Crystal; Case; Method; Remark; Ga 2p3/2 core ionization energy (relative to the vacuum level of the surface with no adsorbate, calibrated using one experimental peak) [eV]
β-phase Ga2O3 (010) facet with a hydroxyl layer of 5.8 terminally bound and 5.8 bridge-bonded OH per nm²; "surface Ga atom (bonded to 5 O, and to Cl of the adsorbate; 1.7 Å below the adsorbate-free surface's top heavy atom) beside reacted HCl (split into Cl (on Ga) and H (on O)), areal coverage of 0.73 per square nanometer"; r2SCAN ΔSCF on r2SCAN+rVV10 geometries; "its lab check passed, but had no case like this; its calibration, in a metal, may not carry over; other products may be lower"; 1122.49